Relaxed structures from a DFT study of Ni on Ge's site at the perfect screw dislocation in Ge (Fd-3m)

They can include metastable forms and reference structures, such as a clean host or a free molecule. Learned potentials proposed many of the starting structures, and made any amorphous part.

The defect in the dipole's cell (Ge575Ni), relaxed in r2SCAN:
576
Lattice="21.2816 -19.7002 2.0054 20.7081 19.7002 -2.014 0 0 16.0607" pbc="T T T"
Ge 30.175 10.247 -0.997
Ge 27.843 9.468 -0.762
Ge 13.863 6.913 -0.664
Ge 13.863 9.376 -0.73
Ge 25.527 6.191 -0.558
Ge 16.184 10.21 -0.585
Ge 23.175 10.284 -0.563
Ge 25.485 13.587 -0.601
Ge 18.555 6.14 -0.491
Ge 20.87 6.982 -0.478
Ge 20.856 9.443 -0.521
Ge 16.176 12.671 -0.545
Ge 23.163 12.746 -0.509
Ge 18.492 13.509 -0.467
Ge 18.59 3.682 -0.345
Ge 18.457 15.968 -0.321
Ge 20.768 16.823 -0.304
Ge 14.192 -0.473 0.046
Ge 16.45 0.382 -0.036
Ge 40.794 0.399 0.019
Ge 20.712 19.279 -0.045
Ge 5.835 0.47 0.087
Ge 30.077 0.518 0.286
Ge 25.742 -3.67 0.378
Ge 14.118 -2.938 0.372
Ge 5.713 2.919 0.373
Ge 36.07 3.618 0.411
Ge 28.056 -2.831 0.518
Ge 33.758 2.745 0.537
Ge 8.046 3.672 0.626
Ge 11.827 -6.297 0.749
Ge 11.838 -3.876 0.668
Ge 8.044 6.152 0.726
Ge 30.442 -6.998 0.851
Ge 31.357 6.96 0.889
Ge 10.355 9.425 0.995
Ge 31.36 9.424 0.959
Ge 9.473 -6.99 1.089
Ge 10.358 6.956 1.082
Ge 32.749 -6.187 1.195
Ge 29.013 6.244 1.232
Ge 12.685 10.213 1.231
Ge 29.011 3.811 1.317
Ge 26.679 10.285 1.292
Ge 7.059 -2.777 1.443
Ge 12.753 2.802 1.399
Ge 15.049 6.115 1.392
Ge 17.359 9.406 1.44
Ge 24.351 9.469 1.426
Ge 26.673 12.754 1.353
Ge 14.997 13.494 1.447
Ge 32.521 -3.738 1.47
Ge 15.07 3.651 1.546
Ge 22.045 6.167 1.537
Ge 17.37 6.946 1.489
Ge 24.362 7.008 1.46
Ge 19.676 10.246 1.485
Ge 19.662 12.704 1.533
Ge 21.977 13.546 1.523
Ge 4.744 -3.644 1.569
Ge 26.718 2.909 1.589
Ge 34.935 -2.958 1.67
Ge 10.753 -0.567 1.673
Ge 19.766 2.858 1.698
Ge 22.074 3.706 1.676
Ge 21.938 16.004 1.671
Ge 34.934 -0.507 1.935
Ge 26.655 0.448 1.913
Ge 17.546 -0.451 2.033
Ge 24.395 -0.403 1.989
Ge 2.288 0.44 1.993
Ge 12.97 0.372 1.96
Ge 19.848 0.403 1.979
Ge 37.266 0.359 2.014
Ge 6.971 -0.342 2.117
Ge 20.032 -16.844 2.284
Ge 22.34 -15.987 2.301
Ge 22.256 -3.699 2.295
Ge 17.602 -2.909 2.274
Ge 24.571 -2.849 2.336
Ge 22.32 -13.526 2.434
Ge 19.959 -7 2.433
Ge 22.275 -6.156 2.439
Ge 15.292 -3.755 2.381
Ge 37.242 2.812 2.372
Ge 4.545 3.745 2.386
Ge 17.656 -12.768 2.48
Ge 24.636 -12.683 2.507
Ge 17.649 -10.305 2.529
Ge 24.638 -10.22 2.536
Ge 19.968 -9.461 2.481
Ge 15.303 -6.213 2.522
Ge 29.489 -3.587 2.522
Ge 15.336 -13.612 2.575
Ge 26.961 -6.91 2.593
Ge 10.624 -2.893 2.615
Ge 12.986 -9.501 2.74
Ge 26.956 -9.371 2.67
Ge 12.989 -7.049 2.743
Ge 32.557 3.627 2.674
Ge 29.289 -6.065 2.772
Ge 9.2 3.008 2.759
Ge 32.551 6.1 2.817
Ge 30.184 0.48 2.947
Ge 9.101 0.598 3.046
Ge 30.177 10.261 3.023
Ge 33.96 -7.027 3.214
Ge 8.298 -6.133 3.167
Ge 30.234 2.923 3.232
Ge 11.548 6.119 3.161
Ge 8.313 -3.657 3.285
Ge 11.552 3.646 3.309
Ge 27.853 7.006 3.292
Ge 13.858 9.413 3.285
Ge 27.848 9.47 3.277
Ni 31.558 -2.88 3.381
Ge 13.868 6.943 3.356
Ge 16.185 10.223 3.429
Ge 23.171 10.276 3.449
Ge 25.481 13.575 3.4
Ge 18.547 6.133 3.521
Ge 25.529 6.194 3.464
Ge 20.865 6.976 3.532
Ge 20.852 9.436 3.49
Ge 16.171 12.683 3.464
Ge 23.161 12.737 3.501
Ge 18.488 13.519 3.549
Ge 36.245 -3.746 3.613
Ge 3.536 -2.838 3.637
Ge 16.265 2.822 3.612
Ge 25.553 3.735 3.592
Ge 38.564 -2.908 3.704
Ge 23.246 2.89 3.705
Ge 18.579 3.672 3.665
Ge 18.452 15.979 3.694
Ge 20.762 16.827 3.715
Ge 28.009 -0.354 3.852
Ge 38.527 -0.45 3.954
Ge 3.376 -0.393 3.99
Ge 21.018 -0.421 4.016
Ge 16.311 0.374 3.984
Ge 23.304 0.435 3.984
Ge 40.831 0.403 3.999
Ge 20.689 19.282 3.997
Ge 13.991 -0.488 4.095
Ge 33.893 0.335 4.067
Ge 5.635 0.46 4.068
Ge 23.522 -16.806 4.279
Ge 18.85 -16.035 4.327
Ge 18.776 -3.73 4.297
Ge 21.086 -2.876 4.27
Ge 18.794 -6.188 4.435
Ge 25.842 -3.646 4.376
Ge 14.114 -2.937 4.385
Ge 31.757 -0.797 4.44
Ge 5.712 2.925 4.389
Ge 36.053 3.629 4.445
Ge 18.83 -13.572 4.466
Ge 25.812 -13.495 4.516
Ge 21.148 -12.723 4.452
Ge 21.144 -10.26 4.49
Ge 23.465 -9.416 4.529
Ge 16.479 -7.03 4.516
Ge 23.462 -6.953 4.47
Ge 28.217 -2.789 4.459
Ge 14.168 -12.792 4.632
Ge 16.481 -9.49 4.553
Ge 25.787 -6.108 4.562
Ge 11.78 -3.689 4.644
Ge 33.729 2.779 4.603
Ge 28.133 -12.672 4.687
Ge 14.166 -10.335 4.697
Ge 28.138 -10.21 4.695
Ge 7.992 3.866 4.679
Ge 30.47 -6.931 4.84
Ge 11.782 -6.169 4.75
Ge 8.003 6.289 4.754
Ge 30.464 -9.405 4.941
Ge 31.362 6.943 4.891
Ge 31.359 9.412 4.967
Ge 10.361 9.454 5.002
Ge 9.466 -6.971 5.114
Ge 32.795 -6.131 5.15
Ge 10.356 6.986 5.085
Ge 32.822 -3.64 5.185
Ge 29.052 6.129 5.244
Ge 12.677 10.27 5.242
Ge 29.066 3.642 5.349
Ge 26.66 10.308 5.303
Ge 7.069 -2.817 5.422
Ge 12.764 2.762 5.445
Ge 15.048 6.098 5.401
Ge 24.344 9.469 5.442
Ge 26.655 12.766 5.371
Ge 17.369 6.941 5.504
Ge 24.352 7.008 5.474
Ge 17.358 9.404 5.451
Ge 19.679 10.243 5.498
Ge 19.667 12.705 5.543
Ge 15.005 13.504 5.466
Ge 21.984 13.549 5.535
Ge 4.75 -3.663 5.569
Ge 35.13 -2.91 5.648
Ge 26.729 2.907 5.6
Ge 15.079 3.628 5.564
Ge 22.037 6.171 5.55
Ge 9.069 0.553 5.688
Ge 19.758 2.86 5.708
Ge 22.066 3.711 5.685
Ge 21.95 16.01 5.681
Ge 26.864 0.457 5.884
Ge 17.541 -0.454 5.995
Ge 35.204 -0.451 5.953
Ge 6.854 -0.387 5.981
Ge 24.54 -0.393 5.992
Ge 19.825 0.404 5.962
Ge 37.455 0.398 6.027
Ge 12.853 0.326 6.124
Ge 2.284 0.436 6.061
Ge 20.045 -16.842 6.291
Ge 22.352 -15.993 6.309
Ge 22.291 -3.689 6.297
Ge 17.594 -2.909 6.277
Ge 24.622 -2.84 6.332
Ge 22.329 -13.532 6.446
Ge 15.287 -3.759 6.397
Ge 37.287 2.836 6.375
Ge 4.54 3.741 6.399
Ge 17.655 -12.761 6.499
Ge 24.644 -12.688 6.521
Ge 17.652 -10.298 6.545
Ge 19.972 -9.454 6.498
Ge 19.966 -6.993 6.451
Ge 15.302 -6.218 6.528
Ge 22.286 -6.147 6.455
Ge 15.335 -13.605 6.605
Ge 24.639 -10.229 6.551
Ge 26.963 -6.943 6.611
Ge 9.2 2.879 6.625
Ge 12.981 -9.499 6.723
Ge 26.964 -9.409 6.682
Ge 12.98 -7.038 6.706
Ge 29.32 -3.646 6.653
Ge 32.509 3.634 6.733
Ge 29.287 -6.117 6.795
Ge 10.623 -3.021 6.777
Ge 32.528 6.11 6.842
Ge 31.744 -0.604 7.049
Ge 30.174 10.247 7.031
Ge 10.723 -0.61 7.06
Ge 33.948 -6.947 7.241
Ge 8.276 -6.129 7.192
Ge 31.67 -3.019 7.244
Ge 11.526 6.12 7.162
Ge 8.271 -3.658 7.334
Ge 11.511 3.643 7.288
Ge 13.86 6.927 7.35
Ge 27.843 7.017 7.251
Ge 13.858 9.395 7.275
Ge 27.841 9.471 7.258
Ge 30.202 2.868 7.399
Ge 16.181 10.215 7.44
Ge 25.483 13.586 7.429
Ge 18.554 6.142 7.538
Ge 25.529 6.188 7.467
Ge 20.854 9.444 7.509
Ge 23.173 10.285 7.466
Ge 16.176 12.675 7.478
Ge 23.16 12.747 7.521
Ge 36.284 -3.744 7.642
Ge 3.558 -2.843 7.643
Ge 16.283 2.83 7.637
Ge 25.548 3.729 7.604
Ge 20.869 6.983 7.551
Ge 18.493 13.512 7.56
Ge 38.583 -2.9 7.739
Ge 23.239 2.887 7.707
Ge 18.59 3.683 7.683
Ge 18.472 15.97 7.713
Ge 20.777 16.823 7.73
Ge 33.877 0.331 7.92
Ge 23.295 0.429 7.944
Ge 3.515 -0.394 8.012
Ge 20.992 -0.422 7.999
Ge 27.871 -0.387 8.03
Ge 38.533 -0.448 8.022
Ge 16.449 0.382 7.991
Ge 40.814 0.409 8.045
Ge 20.715 19.279 7.987
Ge 14.192 -0.473 8.074
Ge 5.834 0.47 8.117
Ge 23.514 -16.805 8.304
Ge 18.88 -16.011 8.336
Ge 18.775 -3.724 8.3
Ge 21.088 -2.875 8.267
Ge 18.787 -6.184 8.447
Ge 25.772 -3.661 8.42
Ge 14.117 -2.938 8.4
Ge 30.08 0.554 8.377
Ge 5.713 2.919 8.402
Ge 36.08 3.633 8.444
Ge 18.847 -13.556 8.477
Ge 25.811 -13.5 8.541
Ge 21.159 -12.715 8.461
Ge 21.149 -10.257 8.504
Ge 23.465 -9.417 8.542
Ge 16.47 -7.028 8.531
Ge 23.46 -6.958 8.488
Ge 16.476 -9.488 8.569
Ge 25.78 -6.122 8.576
Ge 28.092 -2.816 8.558
Ge 33.77 2.763 8.578
Ge 14.151 -12.776 8.653
Ge 14.149 -10.307 8.71
Ge 28.128 -10.208 8.744
Ge 11.836 -3.876 8.696
Ge 8.046 3.671 8.655
Ge 28.123 -12.662 8.755
Ge 11.826 -6.296 8.778
Ge 8.044 6.15 8.755
Ge 30.464 -6.962 8.879
Ge 31.354 6.969 8.918
Ge 30.462 -9.43 8.966
Ge 10.356 9.422 9.025
Ge 31.361 9.431 8.988
Ge 9.472 -6.99 9.117
Ge 10.358 6.954 9.11
Ge 32.779 -6.163 9.248
Ge 28.991 3.859 9.338
Ge 29 6.278 9.253
Ge 12.693 10.191 9.255
Ge 26.679 10.283 9.319
Ge 32.786 -3.693 9.384
Ge 12.751 2.803 9.425
Ge 15.045 6.12 9.412
Ge 26.673 12.753 9.381
Ge 7.054 -2.778 9.474
Ge 17.368 6.947 9.518
Ge 24.362 7.007 9.487
Ge 17.354 9.408 9.469
Ge 24.351 9.468 9.454
Ge 19.673 10.246 9.516
Ge 15.005 13.484 9.48
Ge 4.738 -3.645 9.601
Ge 26.714 2.918 9.619
Ge 15.068 3.653 9.569
Ge 22.045 6.165 9.565
Ge 19.656 12.706 9.565
Ge 21.972 13.545 9.556
Ge 35.109 -2.933 9.653
Ge 10.753 -0.567 9.702
Ge 19.766 2.857 9.725
Ge 22.074 3.704 9.702
Ge 21.93 16.002 9.713
Ge 34.998 -0.484 9.948
Ge 26.637 0.454 9.937
Ge 24.38 -0.398 10.018
Ge 2.289 0.437 10.025
Ge 12.971 0.372 9.988
Ge 19.848 0.402 10.004
Ge 37.311 0.377 10.039
Ge 17.546 -0.45 10.058
Ge 6.967 -0.343 10.148
Ge 20.042 -16.836 10.312
Ge 22.347 -15.983 10.33
Ge 22.244 -3.699 10.318
Ge 17.605 -2.908 10.297
Ge 15.296 -3.754 10.406
Ge 24.548 -2.844 10.355
Ge 37.261 2.826 10.399
Ge 4.543 3.738 10.417
Ge 22.323 -13.524 10.463
Ge 17.661 -12.761 10.51
Ge 24.637 -12.684 10.537
Ge 19.969 -9.458 10.511
Ge 19.959 -6.999 10.463
Ge 22.273 -6.156 10.468
Ge 15.342 -13.602 10.608
Ge 17.651 -10.3 10.559
Ge 24.636 -10.223 10.567
Ge 26.957 -6.92 10.635
Ge 15.303 -6.211 10.551
Ge 10.624 -2.894 10.643
Ge 26.952 -9.378 10.704
Ge 29.313 -3.65 10.699
Ge 32.553 3.642 10.708
Ge 12.988 -9.497 10.769
Ge 12.99 -7.046 10.772
Ge 29.294 -6.123 10.825
Ge 9.197 3.005 10.789
Ge 32.548 6.111 10.845
Ge 30.09 0.603 10.999
Ge 9.099 0.595 11.076
Ge 30.177 10.264 11.054
Ge 33.979 -7.06 11.249
Ge 8.298 -6.133 11.197
Ge 11.546 6.113 11.19
Ge 8.313 -3.658 11.315
Ge 30.2 3.012 11.263
Ge 11.551 3.642 11.338
Ge 27.847 7.018 11.325
Ge 13.859 9.396 11.319
Ge 27.846 9.478 11.309
Ge 31.615 -2.89 11.397
Ge 13.869 6.93 11.386
Ge 25.481 13.571 11.432
Ge 18.546 6.132 11.549
Ge 25.526 6.199 11.494
Ge 20.851 9.435 11.519
Ge 16.181 10.216 11.465
Ge 23.171 10.274 11.479
Ge 16.167 12.677 11.505
Ge 23.16 12.735 11.532
Ge 16.263 2.825 11.639
Ge 25.545 3.741 11.622
Ge 20.864 6.974 11.561
Ge 18.481 13.517 11.586
Ge 36.276 -3.76 11.653
Ge 38.58 -2.912 11.746
Ge 3.53 -2.842 11.675
Ge 23.24 2.892 11.735
Ge 18.579 3.671 11.693
Ge 18.429 15.975 11.751
Ge 20.745 16.824 11.762
Ge 27.959 -0.341 11.897
Ge 38.535 -0.453 11.99
Ge 3.372 -0.397 12.024
Ge 21.008 -0.42 12.045
Ge 16.311 0.375 12.012
Ge 23.29 0.438 12.014
Ge 40.835 0.401 12.034
Ge 20.682 19.278 12.036
Ge 13.992 -0.487 12.123
Ge 33.964 0.369 12.071
Ge 5.632 0.455 12.101
Ge 23.521 -16.809 12.31
Ge 18.768 -3.729 12.324
Ge 21.073 -2.876 12.295
Ge 18.865 -16.025 12.356
Ge 25.738 -3.644 12.428
Ge 14.118 -2.936 12.413
Ge 31.749 -0.573 12.355
Ge 5.708 2.918 12.421
Ge 18.836 -13.565 12.496
Ge 25.806 -13.505 12.547
Ge 21.151 -12.72 12.482
Ge 21.142 -10.26 12.521
Ge 16.477 -7.028 12.546
Ge 23.453 -6.956 12.502
Ge 18.792 -6.188 12.464
Ge 28.049 -2.78 12.537
Ge 36.069 3.644 12.47
Ge 16.482 -9.488 12.583
Ge 23.46 -9.418 12.559
Ge 25.771 -6.111 12.595
Ge 33.752 2.798 12.62
Ge 14.169 -12.786 12.663
Ge 28.126 -12.689 12.718
Ge 14.166 -10.33 12.727
Ge 28.126 -10.232 12.728
Ge 11.782 -3.688 12.673
Ge 7.988 3.856 12.711
Ge 11.783 -6.168 12.78
Ge 7.996 6.275 12.786
Ge 30.457 -6.988 12.904
Ge 31.36 6.949 12.923
Ge 30.453 -9.448 12.98
Ge 10.356 9.423 13.042
Ge 31.358 9.416 12.998
Ge 9.467 -6.969 13.144
Ge 10.351 6.963 13.12
Ge 32.812 -6.303 13.235
Ge 32.812 -3.887 13.342
Ge 29.045 6.149 13.284
Ge 12.682 10.206 13.301
Ge 26.662 10.306 13.339
Ge 29.049 3.672 13.392
Ge 15.048 6.095 13.436
Ge 26.657 12.765 13.404
Ge 7.071 -2.82 13.454
Ge 12.764 2.761 13.476
Ge 17.37 6.937 13.535
Ge 24.352 7.009 13.507
Ge 17.359 9.4 13.485
Ge 24.344 9.469 13.473
Ge 19.679 10.241 13.529
Ge 14.989 13.486 13.511
Ge 4.751 -3.667 13.601
Ge 26.716 2.92 13.635
Ge 15.08 3.625 13.596
Ge 22.036 6.171 13.581
Ge 19.667 12.703 13.577
Ge 21.984 13.547 13.566
Ge 35.086 -2.946 13.657
Ge 9.069 0.549 13.72
Ge 19.757 2.86 13.739
Ge 22.064 3.712 13.718
Ge 21.95 16.008 13.715
Ge 26.831 0.472 13.927
Ge 17.539 -0.452 14.026
Ge 35.175 -0.482 13.986
Ge 6.854 -0.391 14.013
Ge 24.514 -0.389 14.027
Ge 19.823 0.404 13.996
Ge 2.278 0.431 14.096
Ge 37.433 0.372 14.057
Ge 12.854 0.325 14.155
Ge 20.046 -16.845 14.323
Ge 22.351 -15.996 14.341
Ge 22.246 -3.69 14.338
Ge 17.593 -2.908 14.309
Ge 15.287 -3.758 14.429
Ge 24.555 -2.837 14.38
Ge 37.276 2.817 14.404
Ge 4.535 3.734 14.431
Ge 22.326 -13.536 14.477
Ge 17.66 -12.755 14.529
Ge 19.97 -9.453 14.529
Ge 19.96 -6.994 14.482
Ge 22.276 -6.149 14.485
Ge 15.342 -13.595 14.634
Ge 24.64 -12.695 14.551
Ge 17.653 -10.295 14.576
Ge 24.631 -10.236 14.581
Ge 26.947 -6.956 14.639
Ge 15.303 -6.217 14.559
Ge 26.954 -9.421 14.712
Ge 12.98 -7.036 14.737
Ge 29.252 -3.657 14.658
Ge 9.2 2.875 14.658
Ge 12.981 -9.497 14.754
Ge 29.266 -6.132 14.834
Ge 10.627 -3.023 14.808
Ge 32.512 3.63 14.753
Ge 32.527 6.106 14.869
Ge 31.723 -0.658 14.989
Ge 10.725 -0.613 15.091
Ge 8.278 -6.13 15.223
Ge 11.527 6.112 15.199
Ge 33.958 -7.04 15.307
Ge 31.597 -3.073 15.277
Ge 11.511 3.637 15.323
Ge 27.845 7.012 15.299
Ge 8.275 -3.659 15.365
Ge 30.206 2.852 15.412
Ge 25.545 3.734 15.643
Ge 36.179 -3.762 15.701
Ge 3.558 -2.844 15.674
Ge 16.283 2.829 15.671
Ge 23.236 2.89 15.743
Ge 38.512 -2.914 15.794
Ge 33.837 0.302 15.94
Ge 3.516 -0.394 16.043
Ge 20.988 -0.42 16.036
Ge 27.855 -0.4 16.048
Ge 23.29 0.433 15.986
Ge 38.504 -0.46 16.063
Ge 23.509 -16.811 16.337
Ge 18.765 -3.724 16.34
Ge 21.074 -2.874 16.313
Ge 18.871 -16.024 16.366
Ge 18.841 -13.566 16.508
Ge 21.154 -12.722 16.492
Ge 21.144 -10.264 16.534
Ge 23.449 -6.965 16.516
Ge 18.785 -6.185 16.48
Ge 25.804 -13.509 16.572
Ge 16.475 -9.489 16.6
Ge 23.46 -9.422 16.572
Ge 16.468 -7.029 16.564
Ge 25.766 -6.128 16.602
Ge 14.15 -12.778 16.682
Ge 14.148 -10.309 16.741
Ge 28.115 -12.675 16.785
Ge 28.116 -10.225 16.772
Ge 30.446 -9.456 16.996
